Calculated properties

compound, case, method, remark, result
F-43m AlAs(110) on P-4m2 InGaAs2(112) [zincblende (110)], -, r2SCAN+rVV10 with dielectric-dependent hybrid r2SCAN band edges, not checked against measurements, band offset VBM(film) − VBM(substrate) -0.85 eV; band offset CBM(film) − CBM(substrate) 0.79 eV
"NiSi2 in contact with Si(001), with B segregation", -, r2SCAN with HSE06 band edges, this method failed its lab check, n-type barrier height 0.67 eV; p-type barrier height 0.45 eV
cubic LaRu2(111)/orthorhombic BaCl2(001), -, r2SCAN+rVV10, -, shortest distance across the interface 2.49 Å; interface dipole (ID) 0.43 eV
Hf3Si2 in contact with GaAs(110), -, r2SCAN with HSE06 band edges, this method failed a lab check: a barrier's change between two contacts on one III–V crystal; this method failed a lab check: a barrier's change between two nitrides or other such compounds on Si or Ge, n-type barrier height 0.53 eV; p-type barrier height 0.69 eV
amorphous Ta2O5 on GaSb, -, r2SCAN with hybrid band edges, a learned potential made the glass; this method failed its lab check, conduction-edge offset (insulator relative to the semiconductor) 1.364 eV; valence-edge offset (barrier for holes) 3.799 eV
Pa-3 RuTe2(111) on Pnma SnS(100), -, r2SCAN+rVV10 with HSE06 band edges, -, band offset VBM(film) − VBM(substrate) -0.56 eV; band offset CBM(film) − CBM(substrate) -1.09 eV
R-3m RbTbSe2(10-14) on R-3c Al2O3(0001), -, r2SCAN+rVV10 with HSE06 band edges, 4f levels left out, band offset VBM(film) − VBM(substrate) 2.53 eV; band offset CBM(film) − CBM(substrate) -3.13 eV
Ir(100)/1L-h-BN, -, r2SCAN+rVV10 with HSE06 band edges, -, n-type barrier height 3.705 eV; p-type barrier height 1.916 eV
hexagonal MgB2(10-10)/tetragonal AgInS2(101), -, r2SCAN+rVV10, this method failed a lab check: work of separation, work of separation 1.47 J m-2
amorphous Ga0.8Ba0.2O1.4 on 4H-SiC, -, dielectric-dependent PBE0, a learned potential made the glass, "calculated Eg,ins 5.282 eV"
Y(0001) on VB(101) (CrB structure), -, r2SCAN+rVV10, -, work of separation 3.22 J m-2; adhesion work (no more than twice the surface energy of the metal) 2.42 J m-2; contact angle 0 deg; interfacial separation 1.94 Å
tetragonal MgF2(110)/cubic Ag2MoO4(110) heterojunction, -, r2SCAN+rVV10 with HSE06 band edges, -, band offset VBM(film) − VBM(substrate) -4.04 eV; band offset CBM(film) − CBM(substrate) 2.09 eV
tetragonal Hf2Ge(211)/hexagonal BaNiO3(11-20), -, r2SCAN+rVV10, this method failed a lab check: work of separation, work of separation 4.30 J m-2
cubic LuPd(110) on a cubic Ag2O(110) substrate, -, r2SCAN+rVV10 with HSE06 band edges, this method failed a lab check: a barrier's change between two metals on one substrate, n-type barrier height -0.05 eV; p-type barrier height 1.08 eV
Rh(111)/C(001) (diamond structure), -, r2SCAN+rVV10 with HSE06 band edges, -, n-type barrier height 4.41 eV
cubic NbIr3(110)/rhombohedral BaTiO3(11-20), -, r2SCAN+rVV10, -, shortest distance across the interface 1.93 Å; interface dipole (ID) 0.45 eV
tetragonal Cu2HgGeS4(001)/tetragonal CaZnF4(001) heterojunction, -, r2SCAN+rVV10 with HSE06 band edges, -, band offset VBM(film) − VBM(substrate) 5.11 eV; band offset CBM(film) − CBM(substrate) -1.63 eV
"crystalline NbRu/amorphous Al2O3, with 2 O/nm² at the interface", -, r2SCAN with HSE06 band edges, a learned potential made the glass; doubtful, p-type barrier height 4.034 eV
monoclinic CuAl(001)/tetragonal MnPd(001), -, r2SCAN+rVV10, -, work of separation 3.49 J m-2; shortest distance across the interface 2.53 Å; ΔΦ (film relative to the substrate) 0.08 eV
Fm-3m Ir(110) on Cmcm AgCuS(010), -, r2SCAN+rVV10 with HSE06 band edges, this method failed a lab check: a barrier's change between two metals on one substrate, n-type barrier height 0.72 eV; p-type barrier height 0.41 eV
amorphous Hf0.7Ga0.3O1.85 on 4H-SiC, -, dielectric-dependent PBE0, a learned potential made the glass, "calculated Eg,ins 5.968 eV"
Pnma SrHfO3(010) on P-6m2 WC(10-10), -, r2SCAN+rVV10, this method missed its lab check, film-normal component of the film material's bulk static dielectric tensor 29.0; electronic contribution to the film material's bulk dielectric constant along the normal 4.09
P-3m1 Ta2C(01-11) on Fm-3m CaF2(110), -, r2SCAN+rVV10, this method failed a lab check: work of separation, work of separation 1.01 J m-2
fluorine interstitial at the interface between AlAs and the GaAs(001) substrate, 1.56×10¹⁴ per cm², hybrid DFT (HSE06), -, "energy of the interstitial configuration in the interior of the GaAs layer, measured from the primary interface site 0.82 eV; interfacial interstitial energy relative to the main interface site -0.01 eV; energy of the interstitial configuration in the interior of the AlAs layer, measured from the primary interface site 0.11 eV"
BaHf/amorphous ZrO2, -, DFT (r2SCAN), a learned potential made the glass; this method failed a lab check: effective work function on HfO₂, gate electrode EWF 3.527 eV
cubic YbIn(100) on an orthorhombic GeAsSe(001) substrate, -, r2SCAN+rVV10 with HSE06 band edges, this method failed a lab check: a barrier's change between two metals on one substrate, n-type barrier height 1.43 eV; p-type barrier height 0.85 eV
cubic ErMg(100)/orthorhombic Sb2S3(100), -, r2SCAN+rVV10, this method failed a lab check: work of separation, work of separation 4.39 J m-2
YCl3 in bilayer form, -, r2SCAN+rVV10, -, work of separation 0.14 J m-2; tangential stiffness 8.6 GPa/nm; vertical distance between the layers' facing surface atoms 2.961 Å
P6/mmm YSi2(10-11) on P6/mmm ThNi2(10-11), -, r2SCAN+rVV10, -, work of separation 2.81 J m-2; shortest distance across the interface 2.27 Å; ΔΦ (film relative to the substrate) 0.74 eV
"SiO2/Si(110):P_Si, interface site, graded model", 1.59×10¹⁴ per cm², hybrid DFT (HSE06), a nearly equal site gives another shift; includes band bending; an idealized interface; this method failed its lab check, upward shift of the SiO2 band edges relative to silicon caused by the dopant -0.60 eV
1L-W0.25Mo0.75Te2/1L-WTeSe, -, HSE06 with r2SCAN's spin-orbit shift, -, calculated bandgap of the bottom layer 1.493 eV; calculated bandgap of the top layer 1.328 eV
Ni3Mo/amorphous Al2O3, -, DFT (r2SCAN), a learned potential made the glass; this method failed a lab check: effective work function on HfO₂, gate electrode EWF 4.388 eV